Computed values

Compound & Space group & Theory & Shear modulus G [GPa] & Modulus of elasticity [GPa] \\
\hline
hexagonal SrPd2Zn3 intermetallic & P6/mmm & r²SCAN & 36 & 96 \\
triclinic gallium niobium selenide (Ga15NbSe40) & P1 & r2SCAN+rVV10 & 13 & 32 \\
Lu2IrIn & Fm-3m & r2SCAN+rVV10 & 38 & 103 \\
orthorhombic Ti3SbN & Cmcm & r²SCAN & 62 & 165 \\
β-CuPd & - & GGA-PBEsol & 53 & 145 \\
orthorhombic Mn2CoSn intermetallic & Imm2 & r²SCAN & 43 & 113 \\
monoclinic NiCaGe2O6 & C2/c & r2SCAN+U & 55 & 143 \\
triclinic silver magnesium vanadium fluoride (Ag24Mg7VF48) & P-1 & r²SCAN & 15 & 42 \\
LaNi5Zn7 & Imm2 & r²SCAN & 44 & 119 \\
tetragonal Hf2Hg intermetallic & I4/mmm & r2SCAN+rVV10 & 57 & 150 \\
trigonal silver palladium selenide (AgPd2Se3) & P-3m1 & r²SCAN & 19 & 52 \\
orthorhombic TaW3 intermetallic & Immm & r²SCAN & 131 & 341 \\
Cu2MnTe2 & P2/c & r2SCAN+rVV10 & 14 & 40 \\
In3AsSe6 & P-1 & r2SCAN+rVV10 & 11 & 28 \\
orthorhombic ordered Hf0.25Ti0.75N & Cmmm & r²SCAN & 189 & 464 \\
monoclinic Nb15C8As & Cm & r²SCAN & 96 & 248 \\
orthorhombic C2N2 (dicyanogen) & Pbca & r²SCAN & 3 & 7 \\
GaPO4 & C2221 & r²SCAN & 25 & 53 \\
trigonal lanthanum platinum silicide (La2Pt6Si) & P-3m1 & r²SCAN & 49 & 133 \\
hexagonal scandium tantalum nitride (Sc4TaN5) & P63/mmc & r²SCAN & 185 & 443 \\
MnTi7O8(SO4)8 & P1 & r²SCAN & 47 & 110 \\
tetragonal barium manganese hafnium oxide (Ba15MnHf16O48) & I4mm & GGA-PBEsol & 96 & 241 \\
tetragonal titanium germanide (Ti2Ge) & I4/mcm & r²SCAN & 98 & 239 \\
ScNi2Ge & Fm-3m & r²SCAN & 28 & 80 \\